Within ωB97M-V//r²SCAN+rVV10, atomic S adsorbed on α-quartz SiO2(0001) with 9.7 geminal silanols per nm² (coverage 0.70 per nm²) (remark: the same calculation in r2SCAN+rVV10 missed its lab check; at best metastable, as a reacted form is lower in r2SCAN+rVV10) is found to have an adsorption energy (negative if bound) of -0.45 eV.